Calculated properties

| Crystal | Symmetry | Case | Functional | Remark | Result |
|---|---|---|---|---|---|
| m-HfO<sub>2</sub> | - | Ca–F complex (Ca<sub>Hf</sub>–F<sub>i</sub>), net spin 1 μB at charge -2 and 0 μB at charge -3, in a metastable form at charge -3 | r²SCAN | one charge is never the lowest (negative U); such barriers missed their lab check, and real ones can be far lower | electron capture barrier E<sub>b</sub> (classical, CCD, initial charge state q = -2) 0.23 eV |
| wurtzite GaN | P6<sub>3</sub>mc, hexagonal | As–N complex (As<sub>N</sub>–N<sub>i</sub>), net spin 1 μB at charge +2 and 0 μB at charge +1 | HSE06 | it has rearranged away from the named sites; one charge is never the lowest (negative U); the pair isn't bound at some charges; such barriers missed their lab check, and real ones can be far lower | electron capture barrier E<sub>b</sub> (classical, CCD, initial charge state q = +2) 0.65 eV; Marcus barrier for conduction-band electron capture by the +2 charge state 0.82 eV; classical h⁺ capture barrier (CCD curve crossing, q<sub>initial</sub> = +1) 0.16 eV; Marcus barrier for valence-band hole capture by the +1 charge state 0.10 eV |
| baddeleyite (ZrO<sub>2</sub>) | - | As substitutional on Zr, net spin 1 μB at charge 0 and 0 μB at charge -1 | DD-r2SCAN | one charge is never the lowest (negative U); the host also self-traps holes; such barriers missed their lab check, and real ones can be far lower | classical h⁺ capture barrier (CCD curve crossing, q<sub>initial</sub> = -1) 0.60 eV; Marcus barrier for valence-band hole capture by the -1 charge state 0.20 eV |
| diamond cubic Si | - | Ge–N complex (Ge<sub>Si</sub>–N<sub>Si</sub>), net spin 0 μB at charge +1 and 1 μB at charge 0 | DD-r2SCAN | the carrier changes its orbital on the way; such barriers missed their lab check, and real ones can be far lower | classical h⁺ capture barrier (CCD curve crossing, q<sub>initial</sub> = 0) 0.00 eV |
| monoclinic ZnGaInO<sub>4</sub> | P2/m, monoclinic | Hf–F complex (Hf<sub>In</sub>–F<sub>i</sub>), with its cations ordered, on the In site with 6 O neighbours at a mean 2.19 Å, net spin 1 μB at charge +1 and 0 μB at charge 0, in a metastable form at charge 0 | DD-r2SCAN | such barriers missed their lab check, and real ones can be far lower | electron capture barrier E<sub>b</sub> (classical, CCD, initial charge state q = +1) 0.02 eV; Marcus barrier for conduction-band electron capture by the +1 charge state 0.03 eV; Marcus barrier for valence-band hole capture by the 0 charge state 0.01 eV |
| 4H-SiC | P6<sub>3</sub>mc, hexagonal | Al–F complex (Al<sub>Si</sub>–F<sub>i</sub>), on the hexagonal site of Si, net spin 1 μB at charge -1 and 0 μB at charge -2 | r²SCAN | one charge is never the lowest (negative U); the pair isn't bound at some charges; the carrier changes its orbital on the way; such barriers missed their lab check, and real ones can be far lower | electron capture barrier E<sub>b</sub> (classical, CCD, initial charge state q = -1) 0.13 eV |
| wurtzite AlN | - | Sb substitutional on N, net spin 1 μB at charge +5 and 0 μB at charge +4, in a metastable form at charge +4 | HISS | one charge is never the lowest (negative U); the spin is unsure; an unsure charge correction; one vibration describes it poorly; such barriers missed their lab check, and real ones can be far lower | classical h⁺ capture barrier (CCD curve crossing, q<sub>initial</sub> = +4) 0.01 eV; Marcus barrier for valence-band hole capture by the +4 charge state 0.00 eV |
| alpha-SnO | P4/nmm | vacancy of O, net spin 0 μB at charge +2 and 1 μB at charge +1 | HISS | one charge is never the lowest (negative U); such barriers missed their lab check, and real ones can be far lower | classical h⁺ capture barrier (CCD curve crossing, q<sub>initial</sub> = +1) 0.03 eV |
| α-Al2O3 | R-3c | Mo on Al's site, net spin 0 μB at charge +3 and 1 μB at charge +2 | DD-r2SCAN | the carrier changes its orbital on the way; such barriers missed their lab check, and real ones can be far lower | classical h⁺ capture barrier (CCD curve crossing, q<sub>initial</sub> = +2) 0.16 eV; Marcus barrier for valence-band hole capture by the +2 charge state 0.13 eV |
| bixbyite In<sub>2</sub>O<sub>3</sub> | Ia-3, cubic | Rh substitutional on In, on the In site with 6 O neighbours at a mean 2.18 Å, net spin 2 μB at charge +2 and 1 μB at charge +1 | DD-r2SCAN | the carrier changes its orbital on the way; the host also self-traps holes; from an extrapolated curve; such barriers missed their lab check, and real ones can be far lower | classical h⁺ capture barrier (CCD curve crossing, q<sub>initial</sub> = +1) 0.00 eV |
| cubic diamond (C) | - | As-vacancy complex (As<sub>C</sub>–V<sub>C</sub>), net spin 2 μB at charge +1 and 1 μB at charge 0 | DD-r2SCAN | the carrier changes its orbital on the way; such barriers missed their lab check, and real ones can be far lower | classical h⁺ capture barrier (CCD curve crossing, q<sub>initial</sub> = 0) 1.19 eV; Marcus barrier for valence-band hole capture by the 0 charge state 1.03 eV |
| beta-Si3N4 | P63/m | Ge on Si's site next to interstitial H, net spin 0 μB at charge +1 and 1 μB at charge 0 | DD-r2SCAN | it has rearranged away from the named sites; one charge is never the lowest (negative U); one vibration describes it poorly; the carrier changes its orbital on the way; such barriers missed their lab check, and real ones can be far lower | classical h⁺ capture barrier (CCD curve crossing, q<sub>initial</sub> = 0) 0.61 eV |
| ordered Hf<sub>0.5</sub>Zr<sub>0.5</sub>O<sub>2</sub> | Pc, monoclinic | Sr substitutional on Hf, net spin 2 μB at charge +2 and 1 μB at charge +1 | HISS | the same atoms are lower as another defect; from an extrapolated curve; such barriers missed their lab check, and real ones can be far lower | electron capture barrier E<sub>b</sub> (classical, CCD, initial charge state q = +2) 2.49 eV |
| rutile SnO<sub>2</sub> | - | Hg substitutional on Sn, net spin 1 μB at charge +1 and 2 μB at charge 0 | r²SCAN | one charge would lose its carrier to a band; the carrier changes its orbital on the way; such barriers missed their lab check, and real ones can be far lower | electron capture barrier E<sub>b</sub> (classical, CCD, initial charge state q = +1) 0.27 eV |
| cubic Y<sub>2</sub>O<sub>3</sub> | - | Mn substitutional on Y, on the Y site with 6 O neighbours at a mean 2.28 Å, net spin 4 μB at charge 0 and 5 μB at charge -1 | DD-r2SCAN | such barriers missed their lab check, and real ones can be far lower | electron capture barrier E<sub>b</sub> (classical, CCD, initial charge state q = 0) 0.42 eV; Marcus barrier for conduction-band electron capture by the 0 charge state 0.45 eV |
| rutile TiO<sub>2</sub> | - | Mg substitutional on Ti, net spin 1 μB at charge -1 and 0 μB at charge -2 | HSE06 | one charge is never the lowest (negative U); depends on the cell's size; the host also self-traps holes; from an extrapolated curve; such barriers missed their lab check, and real ones can be far lower | classical h⁺ capture barrier (CCD curve crossing, q<sub>initial</sub> = -2) 0.22 eV; Marcus barrier for valence-band hole capture by the -2 charge state 0.21 eV |